We ran revTPSS on a sheet of Ga4Se3S (Cm) (2 layers) (remark: doubtful) and found that its valence band maximum below the vacuum level is 5.56 eV.
We ran GGA-PBEsol on chalcopyrite magnesium silicon arsenide (I4̄2d, No. 122) and found that its isotropic shear modulus μ (Hill approximation) is 27.03 GPa, its Hill Young's modulus EH is 70.85 GPa, its elastic tensor component C11 is 99.40 GPa, its elastic tensor component C12 is 45.32 GPa, its elastic tensor component C13 is 52.94 GPa and its elastic tensor component C33 is 67.60 GPa.
We ran rev-vdW-DF2 on a sheet of MnGeCl6 (R3) (2 layers) and found that its calculated energy band gap is 0.77 eV.
When AlIn2GaTe4 (I222) is calculated with PET-OMAD-S (machine-learned potential), the volume per atom is 28.3 Å^3/atom.
When SeSr₄Te₃ (Pm3̄m, No. 221) is calculated with GGA-PBE (remark: doubtful: it includes the strain energy of another functional's geometry), the energy relative to the composition-weighted average of SrTe and SrSe in their Fm3̄m forms is 26.95 meV atom⁻¹.
We ran LDA on the (11-20) surface of ScAlN2 (R-3m) (9.2 Å film) and found that its EA is 3.21 eV.
When CoGe₂Ni(010) (Pmc2₁, No. 26) (17.6 Å film) is calculated with LDA (remark: doubtful: it includes the strain energy of another functional's geometry), the E_surf is 2.23 J/m2.
When arsenic replacing silicon (site 4 of 5) in C₃Si₅ (Pm, No. 6) (1 in 20) is calculated with GFN1-xTB (tight binding), the DOS near EF (about ±0.4 eV) is 0.136 states/eV per atom.
We ran r²SCAN+D3(BJ) on a sheet of gamma-GaSe (R3m) (1 layer) and found that its EA is 3.58 eV. In experiments on GaSe (phase not stated), the electron affinity is 3.35 eV.
We ran LAK on a neutral Te-on-Se antisite in Ge3SSeTe (P3m1) (24-atom cell, from the pure elements) (remark: doubtful: it includes the strain energy of another functional's geometry) and found that its E_f is 0.79 eV.
We ran GGA-PBE on CuNiRu(110) (I4mm, No. 107) (7.3 Å film) and found that its average nearest-neighbour interatomic distance is 2.478 Å, its z_max − z_min of the slab's atomic positions is 5.419 Å and its minimum atomic pair distance r_min is 2.431 Å.
We ran GGA-PBEsol on a neutral vacancy (site 1 of 2) in 4H-elemental silver (P6₃/mmc, No. 194) (36-atom cell) (remark: doubtful) and found that its DOS near EF (about ±0.4 eV) is 0.291 states/eV per atom.
When HfS₂Se₂Zr (Pm, No. 6) is calculated with PBE+D3(BJ), the a-axis lattice constant is 5.900 Å, the b is 3.670 Å and the lattice parameter c is 6.359 Å.
We ran rVV10 on Ge₄Pb₂S₇SeSn₂ (Cm, No. 8) and found that its density is 5.257 g/cm³, its average nearest-neighbour interatomic distance is 2.547 Å, its a-axis lattice constant is 8.858 Å, its b is 7.916 Å, its lattice parameter c is 12.06 Å and its conventional unit cell angle β is 111.5 °.
We ran LDA on a freestanding sheet of rhombohedral molybdenum(IV) sulfide (1 layer) and found that its energy of cleavage is 0.21 J/m2.
When HT-lithium cobaltate(112̄0) (5.6 Å film) is calculated with GGA-PBEsol, the vacuum work function is 4.37 eV. In experiments on LiCoO2 (R-3m), the work function is 4.36 eV (p-type).